## the reaction AlI2* + NiCl2* → AlClI2* + NiCl* on Al-terminated Ni2Al3(10-11)
RPBE//rev-vdW-DF2 results
remark: close to its periodic image, so may depend on the cell's size; the barrier may be far too high, as the top wasn't joined to the reactant; no saddle, as the path falls straight to the products
energy of the proposed path's top above the separately adsorbed reactants: 0.96 eV

## step Al(CH₃)₂Cl* + CuI* → Al(CH₃)₂ClI* + Cu* on the η2-CuAl(001) surface terminated by Al/Cu (setting b < c < a)
optB88-vdW//rev-vdW-DF2 results
remark: the same calculation in rev-vdW-DF2 missed its lab check; no saddle was found on the path; further bonds break past the saddle
energy of the proposed path's top above the separately adsorbed reactants: 0.86 eV